crystal & symmetry & system & measured & theory & remark & result \\
\hline
Ti$_{5}$AlC$_{2}$ & P-6m2 & - & - & r²SCAN & - & density of states within about 0.2 eV of the Fermi energy 0.424 states/eV per atom \\
Cu$_{3}$CS$_{4}$ & I-42m & - & - & PET-OMat-S (machine-learned potential) & - & VRH shear modulus G 37.97 GPa; Young's modulus E in the Hill approximation 100.9 GPa; elastic constant C$_{11}$ 131.1 GPa; elastic constant C$_{12}$ 83.15 GPa; elastic constant C$_{13}$ 80.40 GPa; elastic constant C$_{33}$ 133.2 GPa \\
ZrIr2Pd & P4/mmm & - & - & r²SCAN & - & elastic constant C$_{13}$ 195.2 GPa; elastic constant C$_{33}$ 373.6 GPa; elastic constant C$_{44}$ 166.6 GPa; Poisson's ratio (Voigt–Reuss–Hill average) 0.275; longitudinal wave speed c$_{L}$ in a polycrystal 5.296 km s⁻¹; shear sound speed (polycrystalline) 2.951 km s⁻¹ \\
AuAg$_{4}$CuSn$_{4}$ & Pm & +2% (001) biaxial strain, out-of-plane dimension fixed & - & GGA-PBEsol & - & theoretical bandgap 0.00 eV \\
Rb2PdPtO4 & C2 & C2 order & - & GGA-PBEsol & doubtful: it relaxed to a cell whose proportions differ from the given one's by over 8% & density of states within about 0.4 eV of the Fermi energy 0.632 states/eV per atom; E − E(Amm2 ordering) 0.238 meV atom⁻¹ \\
LaYO3 & R-3 & +0.75% biaxial strain in the (11-20) plane & - & HSE & - & theoretical bandgap 5.52 eV \\
Mo$_{2}$Al$_{3}$ & I4/mmm & biaxially strained by -1.2% in the (001) plane & - & r²SCAN & - & density of states within about 0.2 eV of the Fermi energy 0.492 states/eV per atom; elastic strain energy 3.025 meV atom⁻¹; ⟨σ$_{∥}$⟩ (tension positive) -2.956 GPa \\
MgTe & R-3m & - & - & PET-OMAD-S+D3(BJ) (machine-learned potential) & - & VRH shear modulus G 12.09 GPa; Young's modulus E in the Hill approximation 31.66 GPa; elastic constant C$_{11}$ 59.14 GPa; elastic constant C$_{12}$ 33.95 GPa; elastic constant C$_{13}$ 9.94 GPa; elastic constant C$_{33}$ 38.44 GPa \\
BeHg$_{4}$Te$_{5}$ & I-4 & biaxially strained by +0.8% in the (001) plane & - & GGA-PBEsol & - & elastic strain energy 0.541 meV atom⁻¹; ⟨σ$_{∥}$⟩ (tension positive) 0.348 GPa \\
wurtzite ZnS & P63mc & - & band gap 3.91 eV (2H, 2 K, gap at Gamma) & HSE & - & theoretical bandgap 3.40 eV \\
Cu$_{2}$SiSeS$_{2}$ & Cc & - & - & PET-OMAD-S (machine-learned potential) & - & frequency of the lowest Γ-point optical mode (negative values denote imaginary frequencies) 55.23 1/cm \\
SiCl$_{2}$F$_{3}$At & Cmce & pressurized to 0.5 GPa & - & rVV10 & - & hole effective mass (harmonic mean over directions) 1.209 mₑ \\
Li$_{4}$OBr$_{2}$ & I4/mmm & biaxially strained by +1% in the (110) plane & - & AM05 & - & elastic strain energy 0.713 meV atom⁻¹; ⟨σ$_{∥}$⟩ (tension positive) 0.740 GPa \\
VCo$_{2}$Pt & P4/mmm & - & - & GGA-PBEsol & - & K$_{0}$ 261 GPa \\
BaAg$_{2}$GeS$_{3}$Se & P2$_{1}$ & biaxially strained by -2% in the (100) plane & - & HSE & - & theoretical bandgap 1.61 eV \\
Cu$_{2}$HgAl$_{2}$S$_{5}$ & Cc & - & - & GGA-PBEsol & - & enthalpy of formation -0.65 eV atom⁻¹ \\